Calculated properties

Crystal & Case & Method & Remark & Net Pt growth per cycle (400 °C) [atoms/nm²] \\
\hline
Pt deposition on an Pt(111) substrate by thermal ALD with sequential exposures to Pt(CH$_{3}$)$_{2}$(CO)$_{2}$ and then N$_{2}$H$_{4}$ & doses: 10 Pa for 2 s then 100 Pa for 10 s, with 5 s purges & a mean-field microkinetic model on optB88-vdW//rev-vdW-DF2 (worse than guessing on published processes) & this model missed its lab check; the model has no sink for the precursor's carbon, so any that stays limits growth; self-limited growth & 6.9 \\